Calculated properties

SevenNet-0 (machine-learned potential) run on MnLiN (space group Pmn21, orthorhombic) (remark: doubtful: it relaxed to a cell whose proportions differ from the given one's by over 8%) finished: cell volume per atom = 9.6 A^3/atom